Simulation summary

Crystal	Space group	System	Method	Electron effective mass [m_e]
CuAgCl2	P3m1, trigonal	+3.6% biaxial strain in the (0001) plane	AM05	0.27
NbYO4	Cmmm, orthorhombic	-	RPBE	0.87